First-principles data

## a-SiO₂ with a surface OH coverage of 4.1 per nm², reaction W(CO)6 → W(CO)5* + CO at a full inhibitor layer of (dimethylamino)trimethylsilane (bound by SiMe3(NMe2) + H* → SiC3H9* + C2H7N; 2.8 per nm²), less one molecule per cell,, in-plane cell area 1.45 nm², pressure of the gas 10 Pa
transition-state theory on r²SCAN+rVV10 results
remark: not checked against measurements; one patch of a glass that a learned potential made; the slab has a lower form; with estimated vibrations
log10 of the rate constant of desorption of the gaseous product in s⁻¹ (250 °C): 12.9
log10 of the reaction probability per collision (250 °C): -15.6

## amorphous MoO3 with 4.1 OH per nm² (a model of molybdenum's native oxide), reaction C3H9OSi* + H* → C3H10OSi at a full inhibitor layer of (dimethylamino)trimethylsilane (bound by SiMe3(NMe2) + H* → SiC3H9* + C2H7N; 2.7 per nm²), 1.46 nm² cell
transition-state theory on optB88-vdW//r²SCAN+rVV10 results
remark: r2SCAN+rVV10 missed its lab check on layers' densities and losses; one patch of a glass that a learned potential made; with estimated vibrations
log10 of the rate constant of desorption of the gaseous product in s⁻¹ (250 °C): 12.5

## NH₂/NH-terminated amorphous Si₃N₄ (4.3 NH₂/nm², 4.3 NH/nm²), reaction [C6H4N3]* + MoO2Cl2 → Cl* + [C6H4N3]MoO2Cl at a full inhibitor layer of benzotriazole (bound by benzotriazole + NH2* → C6H4N3* + NH3; 3.4 per nm²), less one molecule per cell,, in-plane cell area 1.16 nm², pressure of the gas 10 Pa
transition-state theory on HSE06-D3(BJ)//r²SCAN+rVV10 results
remark: not checked against measurements; its edge-sharing tetrahedra may be unusually reactive; one patch of a glass that a learned potential made; the slab has a lower form; with estimated vibrations
log10 of the rate constant of desorption of the gaseous product in s⁻¹ (400 °C): 12.7

## amorphous Ta₂O₅ substrate (OH density 4.7/nm²) after the Ru(tmm)(CO)₃ precursor chemisorbs on O-H* without ligand loss to give O-Ru(CO)₃(tmm·H)*, reaction Ru(CO)3(tmm·H)* + H2 → RuH(CO)3(tmm·H)* + H* (with that H on an atom that held the fragment, and then RuC7H8O3 leaves to the gas), in-plane cell area 1.27 nm², pressure of the gas 10 Pa
transition-state theory on r²SCAN+rVV10 results
remark: not checked against measurements; one patch of a glass that a learned potential made; the slab has a lower form
log10 of the rate constant of desorption of the gaseous product in s⁻¹ (250 °C): 9.7
log10 of the reaction probability per collision (250 °C): -10.0

## a-Al₂O₃ with a surface OH coverage of 7.2 per nm², reaction O-H* + AlMe3 → O-AlMe2* + CH4 (AlMe3 = trimethylaluminium) at a full inhibitor layer of bis(dimethylamino)dimethylsilane (bound by SiMe2(NMe2)2 + H* → SiC4H12N* + C2H7N; 1.8 per nm²), in-plane cell area 1.11 nm², pressure of the gas 10 Pa
transition-state theory on r²SCAN+rVV10 results
remark: not checked against measurements; one patch of a glass that a learned potential made; the slab has a lower form; with estimated vibrations
log10 of the rate constant of desorption of the gaseous product in s⁻¹ (250 °C): 12.0
log10 of the reaction probability per collision (250 °C): -1.2

## a-HfO₂ with a surface OH coverage of 6.7 per nm², reaction O-H* + HfCl4 → O-HfCl3* + HCl at a full inhibitor layer of 3-hexyne (bound by hexyne + H* → C6H11*; 2.5 per nm²), less one molecule per cell,, in-plane cell area 1.19 nm², pressure of the gas 10 Pa
transition-state theory on r²SCAN+rVV10 results
remark: not checked against measurements; one patch of a glass that a learned potential made; with estimated vibrations
log10 of the rate constant of desorption of the gaseous product in s⁻¹ (250 °C): 10.2
log10 of the reaction probability per collision (250 °C): 0.0

## a-TiO₂ with a surface OH coverage of 4.1 per nm², reaction C5H13O3Si* + H2O → C5H14O3Si + OH* at a full inhibitor layer of trimethoxy(propyl)silane (bound by Si(nPr)(OMe)3 + H* → SiC5H13O2* + CH4O; 2.0 per nm²), in-plane cell area 1.46 nm², pressure of the gas 10 Pa
transition-state theory on r²SCAN+rVV10 results
remark: this method missed its lab check on layers' densities and losses; one patch of a glass that a learned potential made; the reference surface relaxed to a lower form; with estimated vibrations
log10 of the rate constant of desorption of the gaseous product in s⁻¹ (250 °C): 7.7
log10 of the reaction probability per collision (250 °C): -10.2

## bare Ru(0001), reaction [C6H5N]H* + Hf(OtBu)4 → [C6H5N]Hf(OtBu)3* + tBuOH (Hf(OtBu)4 = tetrakis(tert-butoxo)hafnium) at a full inhibitor layer of aniline (bound by aniline → C6H6N* + ½ H2; 1.9 per nm²), 1.57 nm² cell, gas at 10 Pa
transition-state theory on r²SCAN+rVV10 results
remark: not checked against measurements; with estimated vibrations
log10 of the rate constant of desorption of the gaseous product in s⁻¹ (250 °C): 5.8
log10 of the reaction probability per collision (250 °C): -4.2

## Si(100)-(2×1) with Cl-Si-Si-Cl surface dimers (one Cl per dimer atom), reaction Cl* + B2H6 → H* + B2H5Cl, in-plane cell area 1.18 nm², pressure of the gas 10 Pa
transition-state theory on optB88-vdW//r²SCAN+rVV10 results
remark: not checked against measurements
log10 of the rate constant of desorption of the gaseous product in s⁻¹ (250 °C): 12.8